Crystal	Space group	Method	m* of holes parallel to the (001) plane [m0]	Hole effective mass along c [m0]
PmHICl	R3m, #160	r2SCAN+rVV10	1.0	4.4